- rutile cobalt(II) fluoride: PET-OMat-S (machine-learned potential) bulk modulus 97 GPa [lab value: bulk modulus = 102 GPa]
- Mg₇V (I4/mmm, no. 139): PET-OMat-S (machine-learned potential) (remark: doubtful) bulk modulus 47 GPa
- AlAs₃Ga₃Sb (P3m1, no. 156): PET-OMat-S (machine-learned potential) bulk modulus 53 GPa
- CoNiPt₂Si₄ (Pm, no. 6): PET-OMat-S (machine-learned potential) bulk modulus 178 GPa